## single Ir adatom at an A step (with a square microfacet) of Pd(111)
PBEsol results
remark: the same calculation in r2SCAN+rVV10 missed its lab check on metal adatoms; the adatom is metastable, as it's lower once it enters or rearranges the surface; functionals disagree on its spin
adsorption energy at the step's foot, from the free atom (negative if bound): -6.494 eV

## Mn monomer at a close-packed step on Ag(100)
RPBE results
remark: the same calculation in r2SCAN+rVV10 missed its lab check on metal adatoms
adsorption energy at the step's foot, from the free atom (negative if bound): -1.972 eV

## single Sb adatom at an A step (with a square microfacet) of Re(0001)
PBEsol results
remark: not checked against measurements
adsorption energy at the step's foot, from the free atom (negative if bound): -5.754 eV

## isolated Ir adatom at the B-type step (triangular microfacet) on Zr(0001)
PBEsol results
remark: the same calculation in r2SCAN+rVV10 missed its lab check on metal adatoms
adsorption energy at the step's foot, from the free atom (negative if bound): -9.591 eV

## single Mo adatom at an A step (with a square microfacet) of Al(111)
r2SCAN+rVV10 results
remark: this method missed its lab check on metal adatoms; the adatom is metastable, as it's lower once it enters or rearranges the surface
adsorption energy at the step's foot, from the free atom (negative if bound): -4.140 eV

## Zn monomer at a close-packed step on W(110)
r2SCAN+rVV10 results
remark: this method missed its lab check on metal adatoms; the slab's magnetism may be an artefact
adsorption energy at the step's foot, from the free atom (negative if bound): -2.531 eV

## Ir monomer at a close-packed step on V(110)
r2SCAN+rVV10 results
remark: this method missed its lab check on metal adatoms
adsorption energy at the step's foot, from the free atom (negative if bound): -8.533 eV

## single In adatom at an A step (with a square microfacet) of Au(111)
PBEsol results
remark: the same calculation in r2SCAN+rVV10 missed its lab check on metal adatoms
adsorption energy at the step's foot, from the free atom (negative if bound): -3.613 eV

## a single Bi adatom at an A step (with a square microfacet) of Cu(111)
r2SCAN+rVV10 results
remark: this method missed its lab check on metal adatoms
adsorption energy at the step's foot, from the free atom (negative if bound): -3.895 eV

## isolated Bi adatom at the B-type step (triangular microfacet) on Hf(0001)
r2SCAN+rVV10 results
remark: this method missed its lab check on metal adatoms; the slab's magnetism may be an artefact
adsorption energy at the step's foot, from the free atom (negative if bound): -4.780 eV

## isolated W adatom at the B-type step (triangular microfacet) on Ru(0001)
RPBE results
remark: the same calculation in r2SCAN+rVV10 missed its lab check on metal adatoms; the adatom is metastable, as it's lower once it enters or rearranges the surface
adsorption energy at the step's foot, from the free atom (negative if bound): -6.729 eV